Simulation summary

With HSE06 hybrid DFT, we obtain for indium disilicate [P2_1/c] a calculated minimum direct energy gap of 4.74 eV.
Calculations on Be3TaN3 [P63/mmc] with HSE06 hybrid DFT yield a calculated minimum direct energy gap of 0.07 eV and a calculated band gap including spin-orbit coupling of 0.22 eV.
Calculations on Na6SrCaBi2O10 [C2] with HSE06 hybrid DFT yield a calculated minimum direct energy gap of 3.10 eV and a calculated band gap including spin-orbit coupling of 3.02 eV.
Calculations on strontium tin oxide (SrSnO2) [Pmmn] with HSE06 hybrid DFT yield a calculated minimum direct energy gap of 1.89 eV.